Computed values

RbAsF6 (rubidium hexafluoroarsenate(V)) (R-3)
functional: GGA-PBE
unit cell dimension a: 5.663 Å
ρ: 3.163 g/cc
mean nearest-neighbor separation: 1.926 Å
shortest Rb nearest-neighbour distance: 2.974 Å
maximum first-shell bond length around rubidium: 2.974 Å

YLuAl2O6 (I-42m), at a pressure of 15 GPa
functional: GGA-PBE
unit cell dimension a: 5.089 Å
length of lattice vector c: 7.321 Å
ρ: 7.249 g/cc
mean nearest-neighbor separation: 1.929 Å
shortest Al nearest-neighbour distance: 1.830 Å
maximum first-shell bond length around aluminum: 1.855 Å